DFT results

crystal & symmetry & functional & result \\
\hline
ZnNiVO4 & Imma & r2SCAN+U & avg. Bader charge (Zn) 1.36 e; avg. Bader charge (Ni) 1.33 e; avg. Bader charge (V) 2.21 e; avg. Bader charge (O) -1.22 e \\
alpha-europium molybdate & - & r2SCAN meta-GGA & avg. Bader charge (Eu) 2.23 e; avg. Bader charge (Mo) 2.77 e; avg. Bader charge (O) -1.06 e \\
Tl6I5F & C2/m & r2SCAN+rVV10 & avg. Bader charge (Tl) 0.61 e; avg. Bader charge (I) -0.57 e; avg. Bader charge (F) -0.83 e \\
Ho3Ru4Si12 & Cmce & r2SCAN meta-GGA & avg. Bader charge (Ho) 1.65 e; avg. Bader charge (Ru) -1.14 e; avg. Bader charge (Si) -0.03 e \\
C17H13ClN4O & P-1 & r2SCAN+rVV10 & avg. Bader charge (C) 0.19 e; avg. Bader charge (H) 0.20 e; avg. Bader charge (O) -1.25 e; avg. Bader charge (N) -1.07 e; avg. Bader charge (Cl) -0.26 e \\
Ba2AuGa5 & Cmcm & r2SCAN meta-GGA & avg. Bader charge (Ba) 1.27 e; avg. Bader charge (Au) -1.02 e; avg. Bader charge (Ga) -0.30 e \\
B2 MgAu & - & r2SCAN meta-GGA & avg. Bader charge (Mg) 1.62 e; avg. Bader charge (Au) -1.62 e \\
WCo2Pt & I-4m2 & r2SCAN meta-GGA & avg. Bader charge (W) 0.93 e; avg. Bader charge (Co) 0.08 e; avg. Bader charge (Pt) -1.09 e \\
Ti5TaZn4 & P4/mmm & r2SCAN meta-GGA & avg. Bader charge (Ti) 1.05 e; avg. Bader charge (Ta) -0.91 e; avg. Bader charge (Zn) -1.08 e \\
Cr2NiRu & P4/mmm & r2SCAN meta-GGA & avg. Bader charge (Cr) 0.66 e; avg. Bader charge (Ni) -0.54 e; avg. Bader charge (Ru) -0.79 e \\
Ba2FeAs2O6 & C2/m & r2SCAN+U & avg. Bader charge (Ba) 1.59 e; avg. Bader charge (Fe) 1.54 e; avg. Bader charge (As) 1.64 e; avg. Bader charge (O) -1.33 e \\
VRhSb & F-43m & r2SCAN meta-GGA & avg. Bader charge (V) 1.16 e; avg. Bader charge (Rh) -1.19 e; avg. Bader charge (Sb) 0.02 e \\